First-principles data

HSE06 on r2SCAN geometries run on amorphous InGaZnO4 of low density (4.75 g/cm³), O atom (bonded to 1 In, 1 Ga and 1 Zn; 2.69 Å from the defect) at interstitial H (charge -1; as a hydroxyl; nearest metals Zn at 2.4 Å, Zn at 2.4 Å, Zn at 2.5 Å, Zn at 2.5 Å and Ga at 2.6 Å) (remark: such values missed their lab check; a learned potential made the glass; it may ionize in a larger cell; metals trap two of the electrons, and in HSE06 such forms are almost never as stable as charge +1) finished: oxygen-17 quadrupolar coupling C_Q = 3.77 MHz